Calculated properties

crystal, space group, case, method, remark, surface formation energy [J m-2]
B2 MgAu(110), Pm-3m, d_slab = 13.8 Å, DFT-PBEsol, -, 0.97
TiP-type ZrAs, P63/mmc, "(11-20) surface, 9.5 Å film", DFT (LDA), doubtful: it includes the strain energy of another functional's geometry, 1.76
GaNiPdAs(100), Pmn2_1, d_slab = 3.5 Å, DFT-r2SCAN, -, 1.05
CdZnO2, R3m, "(11-20) surface, 6.9 Å film", DFT-r2SCAN, -, 0.83